Simulation summary

With r²SCAN+rVV10, we obtain for the mercury indium telluride HgIn<sub>4</sub>Te<sub>3</sub> (P2/c, #13) a G of 12 GPa and a Young's modulus E of 34 GPa. With r2SCAN meta-GGA, we obtain for Ba2CrTaO6 (P63/mmc) a G of 94 GPa and a Young's modulus E of 235 GPa. With r2SCAN meta-GGA, we obtain for NbV15Si8O56 (R3) a G of 50 GPa and a Young's modulus E of 120 GPa. With r2SCAN meta-GGA, we obtain for triclinic Pd15TcSe32 (P-1) a G of 28 GPa and a Young's modulus E of 73 GPa.